Relaxed structures from a DFT study of Be on Al's site at the intrinsic stacking fault on (111) in AlN (F-43m)

They can include metastable forms, forms that only their symmetry keeps from distorting, and reference structures, such as a clean host or a free molecule. Many lattices were held, and may come from another functional. Learned potentials proposed many of the starting structures, and made any amorphous part.

A periodic cell with the fault and a point defect at one site (131 Al, 1 Be and 132 N atoms, charge -1), relaxed in r2SCAN:
264
Lattice="9.2651 -5.3492 0 0 10.6984 0 0 0 27.6933" pbc="T T T"
Al 4.632 -2.674 0.02
Al 7.721 -2.674 0.02
Al -0.001 0 0.02
Al 3.088 0 0.02
Al 6.177 0 0.02
Al 1.544 2.675 0.02
Al 4.632 2.675 0.02
Al 7.72 2.675 0.02
Al 0 5.349 0.02
Al 3.088 5.35 0.02
Al 6.176 5.35 0.02
Al 1.544 8.024 0.02
N 9.264 -5.349 1.91
N 4.632 -2.674 1.909
N 7.72 -2.675 1.909
N 3.088 0 1.91
N 6.177 0 1.91
N 1.543 2.675 1.91
N 4.632 2.675 1.91
N 7.72 2.675 1.91
N 0 5.349 1.909
N 6.176 5.349 1.91
N 3.088 5.35 1.91
N 1.544 8.024 1.909
Al 6.176 -3.566 2.546
Al 1.543 -0.891 2.548
Al 4.632 -0.891 2.548
Al 7.721 -0.892 2.548
Al -0.001 1.783 2.548
Al 3.088 1.783 2.548
Al 6.176 1.783 2.548
Al 1.544 4.458 2.548
Al 4.632 4.458 2.548
Al 7.719 4.457 2.548
Al -0.001 7.133 2.546
Al 3.088 7.133 2.548
N 6.176 -3.566 4.433
N 1.543 -0.891 4.434
N 4.633 -0.891 4.434
N 7.723 -0.893 4.435
N -0.001 1.782 4.434
N 3.088 1.783 4.433
N 6.177 1.782 4.434
N 1.544 4.458 4.434
N 4.631 4.458 4.434
N 7.718 4.456 4.435
N -0.001 7.132 4.433
N 3.088 7.135 4.435
Al 3.088 -1.778 5.078
Al 6.177 -1.783 5.073
Al 1.545 0.892 5.077
Al 4.631 0.892 5.077
Al 7.721 0.891 5.073
Al 0.004 3.564 5.078
Al 3.088 3.565 5.077
Al 6.172 3.564 5.078
Al 9.264 3.566 5.073
Al 1.544 6.242 5.073
Al 4.632 6.242 5.073
Al 7.72 6.24 5.073
N 3.088 -1.774 6.963
N 6.18 -1.784 6.958
N 1.542 0.89 6.956
N 4.634 0.89 6.956
N 7.723 0.888 6.958
N 0.008 3.561 6.963
N 3.088 3.567 6.956
N 6.168 3.561 6.963
N 9.261 3.565 6.958
N 1.545 6.244 6.958
N 4.631 6.244 6.958
N 7.718 6.237 6.958
Al 4.631 -2.668 7.596
Al 7.727 -2.677 7.596
Al 0.002 0.001 7.596
Al 3.088 0.021 7.632
Al 6.174 0.001 7.596
Al 1.562 2.664 7.632
Al 4.614 2.664 7.632
Al 7.714 2.672 7.596
Al 0.005 5.344 7.596
Al 3.088 5.346 7.596
Al 6.171 5.344 7.596
Al 1.546 8.03 7.596
N 4.633 -2.665 9.485
N 7.73 -2.681 9.485
N 3.089 0.047 9.499
N 6.182 -0.004 9.482
N 4.591 2.65 9.499
N 1.585 2.651 9.499
N 7.712 2.668 9.485
N 0.009 5.344 9.485
N 6.168 5.344 9.485
N 9.26 5.346 9.482
N 3.089 5.354 9.482
N 1.544 8.033 9.485
Al 6.177 -3.567 10.106
Al 1.569 -0.857 10.103
Al 4.608 -0.857 10.103
Al 7.724 -0.894 10.106
Al 0.043 1.786 10.103
Be 3.09 1.782 10.102
Al 6.134 1.786 10.103
Al 1.562 4.418 10.103
Al 4.615 4.418 10.103
Al 7.718 4.455 10.105
Al 0 7.132 10.106
Al 3.088 7.135 10.106
N 6.177 -3.567 12.004
N 9.264 -3.568 12.004
N 4.635 -0.894 12.004
N 7.723 -0.893 12.004
N 3.089 1.782 11.958
N 6.179 1.781 12.004
N 1.544 4.459 12.004
N 4.633 4.459 12.004
N 7.72 4.456 12.003
N 0.001 7.131 12.004
N 3.089 7.133 12.004
N 1.543 9.805 12.004
Al 7.725 -4.458 12.618
Al 3.089 -1.779 12.617
Al 6.175 -1.781 12.618
Al 1.571 0.906 12.589
Al 4.607 0.906 12.589
Al 7.717 0.891 12.618
Al 3.089 3.535 12.588
Al 0.005 3.562 12.617
Al 6.172 3.562 12.617
Al 1.546 6.236 12.618
Al 4.632 6.236 12.618
Al 0.003 8.917 12.618
N 3.089 -1.784 14.51
N 6.178 -1.785 14.511
N 1.545 0.891 14.5
N 4.633 0.891 14.5
N 7.722 0.89 14.51
N 0 3.565 14.51
N 3.089 3.565 14.5
N 6.178 3.565 14.51
N 1.545 6.241 14.511
N 4.633 6.241 14.511
N 7.721 6.239 14.51
N 0 8.914 14.511
Al 6.178 -3.567 15.116
Al 1.545 -0.888 15.11
Al 4.633 -0.888 15.11
Al 7.723 -0.893 15.116
Al 0.005 1.78 15.11
Al 3.089 1.782 15.103
Al 6.174 1.78 15.11
Al 1.549 4.454 15.11
Al 4.629 4.454 15.11
Al 7.721 4.456 15.116
Al 0.001 7.131 15.116
Al 3.089 7.132 15.116
N 6.178 -3.567 17.009
N 1.545 -0.892 17.005
N 4.634 -0.892 17.005
N 7.722 -0.892 17.008
N 0.001 1.782 17.005
N 3.089 1.782 17.002
N 6.177 1.782 17.005
N 1.545 4.457 17.005
N 4.633 4.457 17.005
N 7.722 4.457 17.008
N 0.001 7.132 17.009
N 3.089 7.132 17.008
Al 7.723 -4.458 17.615
Al 3.089 -1.783 17.614
Al 6.177 -1.783 17.615
Al 1.546 0.891 17.612
Al 4.632 0.891 17.612
Al 7.721 0.891 17.615
Al 0.002 3.565 17.614
Al 3.089 3.564 17.612
Al 6.177 3.565 17.614
Al 1.545 6.239 17.615
Al 4.633 6.239 17.615
Al 0.002 8.915 17.615
N 7.722 -4.458 19.516
N 3.089 -1.783 19.516
N 6.177 -1.783 19.516
N 1.545 0.891 19.515
N 4.633 0.891 19.515
N 7.721 0.891 19.516
N 0.001 3.566 19.516
N 3.089 3.566 19.515
N 6.177 3.566 19.516
N 1.545 6.24 19.516
N 4.633 6.24 19.516
N 0.001 8.915 19.517
Al 4.633 -2.675 20.138
Al 7.722 -2.675 20.138
Al 0.001 0 20.138
Al 3.089 0 20.137
Al 6.177 0 20.138
Al 1.545 2.674 20.137
Al 4.633 2.674 20.137
Al 7.722 2.674 20.138
Al 0.001 5.349 20.138
Al 3.089 5.348 20.138
Al 6.178 5.349 20.138
Al 1.545 8.024 20.138
N 4.633 -2.675 22.036
N 7.721 -2.675 22.036
N 0 0 22.036
N 3.089 0 22.036
N 6.177 0 22.036
N 1.545 2.675 22.036
N 4.633 2.675 22.036
N 7.721 2.675 22.036
N 0 5.349 22.036
N 3.089 5.349 22.036
N 6.177 5.349 22.036
N 1.544 8.024 22.036
Al 6.177 -3.566 22.662
Al 1.545 -0.891 22.662
Al 4.633 -0.891 22.662
Al 7.721 -0.892 22.662
Al 0.001 1.783 22.662
Al 3.089 1.783 22.662
Al 6.177 1.783 22.662
Al 1.544 4.458 22.662
Al 4.633 4.458 22.662
Al 7.721 4.458 22.662
Al 0 7.132 22.662
Al 3.089 7.132 22.662
N 6.176 -3.566 24.558
N 1.544 -0.891 24.558
N 4.632 -0.891 24.558
N 7.721 -0.891 24.558
N 0 1.783 24.558
N 3.088 1.783 24.558
N 6.177 1.783 24.558
N 1.544 4.458 24.558
N 4.632 4.458 24.558
N 7.721 4.458 24.558
N 0 7.133 24.558
N 3.088 7.133 24.558
Al 7.721 -4.457 25.188
Al 3.088 -1.783 25.188
Al 6.177 -1.783 25.188
Al 1.544 0.892 25.188
Al 4.633 0.892 25.188
Al 7.721 0.892 25.188
Al 0 3.566 25.188
Al 3.088 3.566 25.188
Al 6.177 3.567 25.188
Al 1.544 6.241 25.188
Al 4.632 6.241 25.188
Al 0 8.916 25.188
N 7.72 -4.457 27.08
N 3.088 -1.783 27.08
N 6.176 -1.783 27.08
N 1.544 0.892 27.08
N 4.632 0.892 27.08
N 7.72 0.892 27.08
N 0 3.566 27.08
N 3.088 3.567 27.08
N 6.176 3.566 27.08
N 1.544 6.241 27.08
N 4.632 6.241 27.08
N 0 8.916 27.08

A periodic cell with the fault and a point defect at one site (131 Al, 1 Be and 132 N atoms, charge -1), relaxed in r2SCAN:
264
Lattice="9.2651 -5.3492 0 0 10.6984 0 0 0 27.6933" pbc="T T T"
Al 4.63 -2.667 0.032
Al 7.726 -2.676 0.032
Al 0.001 0.002 0.031
Al 6.173 0.002 0.031
Al 7.713 2.673 0.032
Al 0.004 5.345 0.032
Al 3.087 5.347 0.031
Al 6.17 5.345 0.032
Al 1.545 8.031 0.032
Al 3.087 0.022 0.068
Al 1.561 2.665 0.067
Al 4.613 2.665 0.068
N 4.632 -2.664 1.92
N 7.728 -2.68 1.92
N 3.088 0.048 1.934
N 6.181 -0.002 1.917
N 1.584 2.652 1.933
N 4.591 2.651 1.934
N 7.712 2.67 1.92
N 0.008 5.345 1.92
N 6.167 5.345 1.92
N 9.26 5.347 1.917
N 3.088 5.355 1.917
N 1.543 8.034 1.92
Al 6.176 -3.566 2.541
Al 1.569 -0.856 2.538
Al 4.607 -0.856 2.538
Al 7.723 -0.893 2.541
Al 0.042 1.788 2.538
Be 3.089 1.783 2.538
Al 6.133 1.788 2.538
Al 1.561 4.419 2.538
Al 4.614 4.419 2.538
Al 7.717 4.456 2.541
Al -0.001 7.133 2.541
Al 3.088 7.136 2.541
N 6.177 -3.566 4.439
N 9.264 -3.567 4.438
N 4.634 -0.893 4.438
N 7.722 -0.892 4.438
N 3.089 1.783 4.389
N 6.179 1.782 4.438
N 1.544 4.46 4.438
N 4.633 4.46 4.438
N 7.72 4.457 4.438
N 0 7.132 4.438
N 3.089 7.134 4.438
N 1.543 9.806 4.438
Al 1.572 0.907 5.021
Al 4.606 0.907 5.022
Al 3.089 3.535 5.021
Al 7.725 -4.456 5.052
Al 3.089 -1.778 5.051
Al 6.174 -1.78 5.052
Al 7.717 0.893 5.052
Al 0.005 3.564 5.051
Al 6.173 3.563 5.051
Al 1.545 6.237 5.052
Al 4.632 6.237 5.052
Al 0.003 8.918 5.052
N 1.546 0.892 6.944
N 4.633 0.892 6.945
N 3.089 3.564 6.944
N 7.722 -4.458 6.955
N 3.089 -1.784 6.955
N 6.178 -1.784 6.955
N 7.722 0.891 6.955
N 0.001 3.566 6.955
N 6.178 3.566 6.955
N 1.545 6.241 6.955
N 4.634 6.241 6.955
N 0.001 8.914 6.955
Al 4.633 -2.675 7.57
Al 7.722 -2.675 7.57
Al 0.006 0.002 7.564
Al 3.089 0.004 7.562
Al 6.173 0.002 7.564
Al 1.549 2.672 7.562
Al 4.63 2.672 7.562
Al 7.722 2.674 7.57
Al 0.001 5.348 7.57
Al 3.089 5.343 7.564
Al 6.178 5.348 7.57
Al 1.546 8.023 7.57
N 4.634 -2.676 9.474
N 7.722 -2.675 9.474
N 0.002 -0.001 9.471
N 3.09 -0.001 9.47
N 6.178 -0.001 9.471
N 1.546 2.674 9.47
N 4.634 2.674 9.47
N 7.723 2.674 9.474
N 0.001 5.348 9.474
N 3.09 5.347 9.471
N 6.179 5.348 9.474
N 1.546 8.023 9.474
Al 6.178 -3.567 10.092
Al 1.547 -0.892 10.09
Al 4.634 -0.892 10.09
Al 7.722 -0.892 10.091
Al 0.003 1.782 10.09
Al 3.09 1.782 10.089
Al 6.177 1.782 10.09
Al 1.546 4.456 10.09
Al 4.634 4.456 10.09
Al 7.724 4.457 10.091
Al 0.002 7.131 10.092
Al 3.09 7.13 10.091
N 6.179 -3.567 11.994
N 1.546 -0.893 11.992
N 4.634 -0.893 11.992
N 7.722 -0.893 11.993
N 0.002 1.782 11.992
N 3.09 1.782 11.992
N 6.179 1.782 11.992
N 1.546 4.456 11.992
N 4.634 4.456 11.992
N 7.723 4.457 11.993
N 0.002 7.131 11.994
N 3.09 7.131 11.993
Al 7.723 -4.459 12.616
Al 3.09 -1.784 12.615
Al 6.178 -1.784 12.616
Al 1.546 0.89 12.615
Al 4.634 0.89 12.615
Al 7.722 0.89 12.616
Al 0.002 3.565 12.615
Al 3.09 3.565 12.615
Al 6.179 3.565 12.615
Al 1.546 6.239 12.616
Al 4.634 6.239 12.616
Al 0.002 8.914 12.616
N 7.722 -4.459 14.504
N 3.09 -1.784 14.504
N 6.178 -1.784 14.504
N 1.546 0.89 14.504
N 4.634 0.89 14.504
N 7.722 0.89 14.504
N 0.001 3.565 14.504
N 3.09 3.565 14.504
N 6.178 3.565 14.504
N 1.546 6.239 14.504
N 4.634 6.239 14.504
N 0.001 8.914 14.504
Al 6.178 -3.567 15.12
Al 1.546 -0.893 15.12
Al 4.634 -0.893 15.12
Al 7.722 -0.893 15.12
Al 0.001 1.782 15.12
Al 3.09 1.782 15.12
Al 6.178 1.782 15.12
Al 1.545 4.456 15.12
Al 4.634 4.456 15.12
Al 7.722 4.457 15.12
Al 0.001 7.131 15.12
Al 3.09 7.131 15.12
N 6.177 -3.567 17.006
N 1.545 -0.892 17.006
N 4.633 -0.892 17.006
N 7.721 -0.892 17.006
N 0.001 1.782 17.006
N 3.089 1.782 17.006
N 6.177 1.782 17.006
N 1.545 4.457 17.006
N 4.633 4.457 17.006
N 7.721 4.457 17.006
N 0.001 7.131 17.006
N 3.089 7.131 17.006
Al 7.721 -4.458 17.626
Al 3.089 -1.784 17.626
Al 6.177 -1.784 17.626
Al 1.545 0.891 17.626
Al 4.633 0.891 17.626
Al 7.721 0.891 17.626
Al 0 3.565 17.626
Al 3.089 3.565 17.626
Al 6.177 3.565 17.626
Al 1.545 6.24 17.626
Al 4.633 6.24 17.626
Al 0.001 8.915 17.626
N 7.721 -4.458 19.518
N 3.088 -1.784 19.518
N 6.176 -1.783 19.518
N 1.544 0.891 19.518
N 4.632 0.891 19.518
N 7.72 0.891 19.518
N 0 3.566 19.518
N 3.088 3.566 19.518
N 6.176 3.566 19.518
N 1.544 6.24 19.518
N 4.632 6.24 19.518
N 0 8.915 19.518
Al 4.632 -2.675 20.151
Al 7.72 -2.675 20.151
Al -0.001 0 20.151
Al 3.088 0 20.151
Al 6.176 0 20.151
Al 1.544 2.674 20.151
Al 4.632 2.674 20.151
Al 7.72 2.674 20.151
Al 0 5.349 20.151
Al 3.088 5.349 20.151
Al 6.176 5.349 20.151
Al 1.544 8.023 20.151
N 4.631 -2.674 22.04
N 7.72 -2.675 22.04
N 3.087 0 22.041
N 6.176 0 22.041
N 9.264 0 22.04
N 1.543 2.675 22.041
N 4.631 2.675 22.041
N 7.72 2.675 22.04
N 6.175 5.349 22.04
N 9.263 5.349 22.041
N 3.087 5.35 22.041
N 1.543 8.024 22.04
Al 6.175 -3.566 22.677
Al 9.264 -3.566 22.679
Al 1.543 -0.891 22.679
Al 4.631 -0.891 22.679
Al 7.721 -0.892 22.679
Al 3.087 1.783 22.679
Al 6.175 1.783 22.679
Al 9.264 1.783 22.677
Al 1.543 4.458 22.679
Al 4.631 4.458 22.679
Al 7.719 4.457 22.679
Al 3.087 7.134 22.679
N 6.175 -3.566 24.563
N 9.263 -3.567 24.564
N 1.542 -0.891 24.564
N 4.632 -0.891 24.564
N 7.722 -0.893 24.565
N 3.087 1.784 24.564
N 6.176 1.783 24.564
N 9.264 1.784 24.563
N 1.544 4.459 24.564
N 4.63 4.459 24.564
N 7.717 4.457 24.565
N 3.087 7.136 24.565
Al 3.087 -1.777 25.208
Al 6.177 -1.782 25.203
Al 1.544 0.893 25.207
Al 4.63 0.893 25.207
Al 7.72 0.891 25.202
Al 0.003 3.564 25.208
Al 3.087 3.565 25.207
Al 6.171 3.564 25.208
Al 9.263 3.567 25.203
Al 1.544 6.242 25.203
Al 4.631 6.242 25.203
Al 7.719 6.24 25.203
N 3.087 -1.773 27.092
N 6.179 -1.784 27.087
N 1.541 0.891 27.086
N 4.633 0.891 27.086
N 7.722 0.889 27.087
N 0.007 3.562 27.092
N 3.087 3.569 27.086
N 6.167 3.562 27.092
N 9.26 3.566 27.087
N 1.544 6.245 27.088
N 4.63 6.245 27.088
N 7.717 6.239 27.088

A periodic cell with the fault and a point defect at one site (131 Al, 1 Be and 132 N atoms, charge -1), relaxed in r2SCAN:
264
Lattice="9.2651 -5.3492 0 0 10.6984 0 0 0 27.6933" pbc="T T T"
Al 4.636 -2.676 0.018
Al 7.739 -2.713 0.015
Be 0.001 0 0.018
Al 3.046 0.004 0.015
Al 6.177 0 0.018
Al 1.527 2.636 0.015
Al 4.63 2.673 0.018
Al 7.747 2.709 0.015
Al 3.089 5.349 0.019
Al 0.001 5.353 0.018
Al 6.22 5.354 0.015
Al 1.52 8.059 0.015
N 4.634 -2.675 1.916
N 7.721 -2.672 1.916
N 0.001 0.001 1.867
N 3.091 0 1.915
N 6.177 0.001 1.916
N 1.545 2.678 1.915
N 4.632 2.675 1.916
N 7.72 2.674 1.915
N 6.176 5.349 1.916
N 0 5.351 1.916
N 3.089 5.35 1.916
N 1.546 8.023 1.916
Al 6.182 -3.568 2.529
Al 1.518 -0.875 2.499
Al 4.629 -0.89 2.53
Al 7.722 -0.895 2.53
Al 0.001 1.753 2.499
Al 3.084 1.782 2.529
Al 6.18 1.787 2.53
Al 1.544 4.454 2.53
Al 4.637 4.46 2.53
Al 7.748 4.474 2.499
Al 0 7.138 2.529
Al 3.085 7.136 2.53
N 6.176 -3.565 4.434
N 1.543 -0.89 4.423
N 4.633 -0.89 4.434
N 7.721 -0.89 4.434
N 0 1.783 4.423
N 3.089 1.784 4.434
N 6.177 1.784 4.434
N 1.545 4.459 4.434
N 4.633 4.459 4.434
N 7.722 4.459 4.423
N 0 7.133 4.434
N 3.089 7.133 4.434
Al 7.725 -4.459 5.042
Al 3.084 -1.779 5.044
Al 6.177 -1.783 5.049
Al 1.541 0.891 5.042
Al 4.633 0.893 5.049
Al 7.722 0.893 5.049
Al 0.001 3.561 5.044
Al 3.089 3.567 5.049
Al 6.182 3.57 5.044
Al 1.544 6.242 5.049
Al 4.633 6.242 5.05
Al 0 8.921 5.042
N 7.721 -4.457 6.949
N 1.544 0.892 6.949
N 6.178 3.568 6.95
N 0 8.917 6.949
N 3.088 -1.782 6.95
N 6.177 -1.782 6.953
N 4.633 0.893 6.953
N 7.721 0.892 6.953
N 0 3.566 6.95
N 3.089 3.567 6.953
N 1.544 6.242 6.953
N 4.632 6.242 6.953
Al 4.632 -2.673 7.57
Al 7.721 -2.674 7.569
Al 0 0.001 7.568
Al 3.088 0.001 7.569
Al 6.177 0.001 7.571
Al 1.544 2.675 7.569
Al 4.634 2.676 7.569
Al 7.722 2.676 7.569
Al 0 5.349 7.57
Al 3.088 5.35 7.571
Al 6.178 5.35 7.569
Al 1.544 8.026 7.569
N 4.632 -2.674 9.472
N 7.721 -2.674 9.471
N 0 0.001 9.47
N 3.089 0.001 9.471
N 6.177 0.001 9.472
N 1.545 2.675 9.471
N 4.633 2.676 9.471
N 7.721 2.675 9.471
N 0 5.349 9.471
N 3.089 5.35 9.472
N 6.177 5.35 9.471
N 1.544 8.024 9.471
Al 6.177 -3.565 10.094
Al 1.544 -0.891 10.093
Al 4.633 -0.891 10.094
Al 7.721 -0.891 10.094
Al 0 1.784 10.093
Al 3.089 1.784 10.093
Al 6.177 1.784 10.094
Al 1.545 4.458 10.094
Al 4.633 4.459 10.094
Al 7.721 4.458 10.093
Al 0 7.133 10.094
Al 3.088 7.133 10.094
N 6.177 -3.566 11.992
N 1.545 -0.892 11.992
N 4.633 -0.892 11.993
N 7.722 -0.892 11.993
N 0.001 1.783 11.992
N 3.089 1.783 11.992
N 6.177 1.783 11.993
N 1.545 4.457 11.993
N 4.633 4.458 11.993
N 7.722 4.458 11.992
N 0.001 7.132 11.992
N 3.089 7.132 11.993
Al 7.722 -4.458 12.619
Al 3.089 -1.783 12.619
Al 6.177 -1.783 12.619
Al 1.545 0.891 12.619
Al 4.633 0.892 12.619
Al 7.722 0.891 12.619
Al 0.001 3.566 12.619
Al 3.089 3.566 12.619
Al 6.178 3.566 12.619
Al 1.545 6.241 12.619
Al 4.633 6.241 12.619
Al 0.001 8.915 12.619
N 7.722 -4.458 14.504
N 3.089 -1.783 14.504
N 6.177 -1.783 14.504
N 1.545 0.891 14.504
N 4.633 0.891 14.504
N 7.722 0.891 14.504
N 0.001 3.566 14.504
N 3.089 3.566 14.504
N 6.177 3.566 14.504
N 1.545 6.24 14.504
N 4.633 6.24 14.504
N 0.001 8.915 14.504
Al 6.177 -3.566 15.124
Al 1.545 -0.892 15.125
Al 4.633 -0.892 15.124
Al 7.722 -0.892 15.124
Al 0.001 1.783 15.124
Al 3.089 1.783 15.124
Al 6.177 1.783 15.124
Al 1.545 4.457 15.124
Al 4.633 4.457 15.124
Al 7.722 4.457 15.125
Al 0.001 7.132 15.124
Al 3.089 7.132 15.124
N 6.177 -3.566 17.007
N 1.545 -0.892 17.008
N 4.633 -0.892 17.007
N 7.722 -0.892 17.007
N 0.001 1.783 17.007
N 3.089 1.783 17.007
N 6.177 1.783 17.007
N 1.545 4.457 17.007
N 4.633 4.457 17.007
N 7.721 4.457 17.008
N 0.001 7.132 17.007
N 3.089 7.132 17.007
Al 7.722 -4.458 17.631
Al 3.089 -1.783 17.631
Al 6.178 -1.783 17.631
Al 1.545 0.891 17.631
Al 4.633 0.891 17.631
Al 7.722 0.891 17.631
Al 0.001 3.566 17.631
Al 3.089 3.566 17.631
Al 6.177 3.566 17.631
Al 1.545 6.241 17.631
Al 4.633 6.24 17.631
Al 0.001 8.915 17.631
N 7.721 -4.458 19.52
N 3.09 -1.784 19.52
N 6.178 -1.784 19.52
N 1.545 0.891 19.52
N 4.633 0.891 19.52
N 7.721 0.891 19.52
N 0.001 3.566 19.52
N 3.089 3.565 19.52
N 6.177 3.565 19.52
N 1.545 6.241 19.52
N 4.633 6.24 19.52
N 0.001 8.915 19.52
Al 4.634 -2.676 20.157
Al 7.722 -2.675 20.157
Al 0.001 0 20.158
Al 3.089 -0.001 20.157
Al 6.177 -0.001 20.156
Al 1.544 2.674 20.157
Al 4.632 2.673 20.157
Al 7.721 2.674 20.157
Al 0.001 5.35 20.158
Al 3.089 5.348 20.156
Al 6.177 5.348 20.157
Al 1.545 8.024 20.157
N 4.636 -2.677 22.044
N 7.722 -2.674 22.043
N 0.001 -0.001 22.042
N 3.089 -0.002 22.043
N 6.177 -0.001 22.042
N 1.544 2.675 22.043
N 4.63 2.672 22.044
N 7.72 2.674 22.043
N 3.089 5.349 22.042
N 6.177 5.347 22.043
N 0.001 5.352 22.044
N 1.546 8.023 22.043
Al 6.182 -3.57 22.688
Al 1.544 -0.892 22.687
Al 4.634 -0.894 22.682
Al 7.722 -0.891 22.682
Al 0.001 1.781 22.687
Al 3.084 1.779 22.688
Al 6.176 1.782 22.682
Al 1.544 4.458 22.682
Al 4.633 4.456 22.682
Al 7.723 4.458 22.687
Al 0.001 7.137 22.688
Al 3.09 7.132 22.682
N 6.186 -3.572 24.572
N 1.546 -0.893 24.565
N 4.636 -0.895 24.567
N 7.722 -0.888 24.567
N 0.001 1.785 24.565
N 3.08 1.778 24.572
N 6.173 1.781 24.567
N 1.544 4.461 24.567
N 4.63 4.454 24.567
N 7.72 4.456 24.565
N 0.001 7.142 24.571
N 3.093 7.13 24.567
Al 7.74 -4.469 25.24
Al 3.087 -1.782 25.203
Al 6.182 -1.789 25.204
Al 1.527 0.88 25.24
Al 4.626 0.889 25.204
Al 7.723 0.898 25.204
Al 0.001 3.563 25.203
Al 3.084 3.561 25.204
Al 6.18 3.567 25.203
Al 1.543 6.247 25.204
Al 4.64 6.238 25.204
Al 0.001 8.936 25.24
N 7.762 -4.481 27.105
N 3.094 -1.786 27.088
N 6.186 -1.787 27.091
N 1.504 0.868 27.105
N 4.625 0.886 27.091
N 7.721 0.902 27.091
N 0.001 3.572 27.088
N 3.08 3.562 27.091
N 6.172 3.563 27.088
N 4.641 6.235 27.091
N 1.545 6.251 27.091
N 0.001 8.963 27.105
